1. WMo in Cmmm, (100)-plane biaxial strain: -1%: PET-OMat-S (machine-learned potential) average volume per atom 15.8 Å³ per atom
2. WSSe, 2D sheet: PBEsol (remark: doubtful) valence band maximum below the vacuum level 5.79 eV